Calculations on a Bi1 Ga1 O3(001) slab (C2/m) (6.9 Å thin film) with HSE06@PBE yield an EA of 2.83 eV.
With PBE, we obtain for a slab cut parallel to the (110) plane of ordered K0.5Na0.5H (approximately 10 Å thick, {100} in cubic notation) an EA of 0.80 eV.
Experiment gives ZrO2 (phase not stated) an electron affinity of 2.5 eV. With LDA, we obtain for the (110) surface of anatase-type ZrO2 (I41/amd) (7.1 Å film) an EA of 2.97 eV.
With LAK, we obtain for an Ag1 Cu1 S1(010) slab (Cmcm) (10.3 Å thin film) an EA of 4.17 eV.